First-principles data

We ran hybrid DFT (HSE06) on Cu3ZnTe4 (space group P-43m) and found that its formation energy per atom is -0.14 eV per atom.
We ran DFT-LDA on Ta2ReS2Se4 (space group P3m1) and found that its formation energy per atom is -0.69 eV per atom.
When Ta2Al3 (space group I4/mmm) is calculated with DFT (PBEsol), the formation energy per atom is -0.13 eV per atom. Experiment gives Ta2Al3 (phase not stated) a formation enthalpy of -94.6 kJ/mol, or -0.196 eV/atom (298 K, Knudsen effusion mass spectrometry).
We ran PET-OMat-S (machine-learned potential) on Ge5MoRh4 (space group P4/mmm) and found that its formation energy per atom is -0.25 eV per atom.
We ran rVV10 on HfZrSn2Se8 (space group P-1) and found that its formation energy per atom is -0.74 eV per atom.
When BaLaFeRuO6 (space group I-4) is calculated with DFT (r2SCAN), the formation energy per atom is -2.43 eV per atom.
When Zr2PdSi2 (space group Immm) is calculated with SOGGA, the formation energy per atom is -1.07 eV per atom.
We ran AM05 on Hf4Ta4MnFe7 (space group P-43m) (remark: doubtful: it includes the strain energy of another functional's geometry) and found that its formation energy per atom is -0.27 eV per atom.